Task: estimate the HSE06 on r²SCAN geometries result for Mn substituting for Si at an undissociated 60° dislocation in Si [Fd-3m] (Burgers vector 1/2⟨110⟩, line along ⟨110⟩, glide plane (111), core structure: glide set, with a 5/7 ring and its core atoms paired along the line, one defect per 15.4 Å of line) (remark: the same calculation in r2SCAN missed its lab check).
Answer: defect–dislocation binding energy at EF = EV + 0.23 eV, positive for attraction 1.62 eV and defect–dislocation binding energy at EF = EV + 0.73 eV, positive for attraction 1.42 eV

Task: estimate the DFT-r2SCAN result for interstitial He at the C core of the vacancy-type Frank partial dislocation in SiC [P63mc] (4H polytype, b = 1/4[0001], ξ along ⟨11-20⟩, faulted (0001) plane, lowest-energy core among those searched, 12.3 Å line length per defect) (remark: this method missed its lab check in Si; the clean core has a lower form, which was corrected for; the core shifts or is rebuilt, so it depends on the defects' spacing).
Answer: binding energy to the dislocation in charge state 0 (positive = attractive) 0.64 eV

Task: estimate the HSE06 on r²SCAN geometries result for N_As at the Ga core of the perfect 60° dislocation in GaAs [F-43m] (Burgers vector 1/2⟨110⟩, line along ⟨110⟩, glide plane (111), core structure: glide set, with a 5/7 ring and a single period, one defect per 16.0 Å of line) (remark: the same calculation in r2SCAN missed its lab check in Si).
Answer: defect–dislocation binding energy at EF = EV + 0.17 eV, positive for attraction 1.02 eV and defect–dislocation binding energy at EF = EV + 1.08 eV, positive for attraction 1.19 eV